Ag2HgSnS4 in I-42m (-1% uniaxial strain along [001]) was studied in GGA-PBEsol, where its volume per atom equals 23.9 Å³ per atom.
Na2MgCl4 in Cmmm was studied in LAK, where its theoretical smallest direct gap equals 6.250 eV.
PtCu2Al4 in Cmmm was studied in r²SCAN, where its volume per atom equals 14.5 Å³ per atom.
Within GGA-PBEsol, Ca7MgSi4 in P-43m is found to have a bulk elastic modulus of 40 GPa.